Task: estimate the HSE06 result for a (110)-oriented monoclinic Tl<sub>3</sub>In<sub>2</sub>I<sub>5</sub> surface [#12] (9.2 Å slab).
Answer: ionization energy 5.56 eV

Task: estimate the PBEsol result for a (100)-oriented tetragonal BaZnTiSe<sub>4</sub> surface [#125] (12.2 Å slab).
Answer: ionization energy 5.81 eV

Q: What does TM give for a sheet of SbS2 [C2/m] (1 layer)?
A: The ionization energy is 4.85 eV.

Q: What does r2SCAN give for a (11-20)-oriented trigonal SrCaZn<sub>2</sub>Si<sub>2</sub> surface [#164] (8.4 Å slab)?
A: The ionization energy is 3.65 eV.